We ran r2SCAN+rVV10 on Ba2Te5ZnZr in Cmc21, no. 36 and found that its density of states effective mass for electrons is 1.0 m_e, its effective conduction band density of states (300 K) is 2.6e+19 per cm³, its energy distance from the lowest conduction band to the next is 0.08 eV, its hole effective mass mh* is 0.86 m_e, its density of states effective mass of holes is 1.3 m_e and its Nv at 300 K is 3.6e+19 per cm³.